First-principles data

r2SCAN meta-GGA predicts that AsO9P3 (space group No. 9) has an elastic constant (C11) of 94.7 GPa, an elastic constant (C12) of 28.7 GPa, an elastic constant (C13) of 11.3 GPa, an elastic constant (C22) of 108 GPa, an elastic constant (C23) of 24.6 GPa and an elastic constant (C33) of 36.8 GPa.

r2SCAN+rVV10 predicts that C12H8CoN4O2 (space group No. 14) has an elastic constant (C44) of 35.8 GPa, an elastic constant (C55) of 23.3 GPa, an elastic constant (C66) of 13.5 GPa, an elastic constant (C15) of 24.2 GPa, an elastic constant (C25) of 19.5 GPa and an elastic constant (C35) of 26.5 GPa.

r2SCAN meta-GGA gives NbNi4P4Ti4 (space group No. 87) an elastic constant (C11) of 345 GPa, an elastic constant (C12) of 120 GPa, an elastic constant (C13) of 141 GPa, an elastic constant (C33) of 320 GPa, an elastic constant (C44) of 121 GPa and an elastic constant (C66) of 108 GPa.

r2SCAN meta-GGA gives O6SbScZn2 (space group No. 146) an elastic constant (C15) of -8.1 GPa.

r2SCAN meta-GGA predicts that Cu2MnS4Sb (space group No. 121) has an elastic constant (C11) of 83.6 GPa, an elastic constant (C12) of 61.6 GPa, an elastic constant (C13) of 56.4 GPa, an elastic constant (C33) of 80.4 GPa, an elastic constant (C44) of 2.1 GPa and an elastic constant (C66) of 11.5 GPa.

r2SCAN+U predicts that Co2K6O7 (space group No. 14) has an elastic constant (C44) of 21.2 GPa, an elastic constant (C55) of 18.1 GPa, an elastic constant (C66) of 21.5 GPa, an elastic constant (C15) of 1.9 GPa, an elastic constant (C25) of 2.7 GPa and an elastic constant (C35) of 1.9 GPa.

r2SCAN meta-GGA predicts that orthorhombic-I HfO2 (space group Pbca) has an elastic constant (C44) of 138 GPa, an elastic constant (C55) of 108 GPa and an elastic constant (C66) of 106 GPa.

r2SCAN meta-GGA gives MgTi3Zn4 (space group No. 47) an elastic constant (C44) of 21.4 GPa, an elastic constant (C55) of 91.3 GPa and an elastic constant (C66) of 103 GPa.